Within PBEsol, Ca2 Mo1 O5 [C2] is found to have a volume of 14.8 Å^3/atom.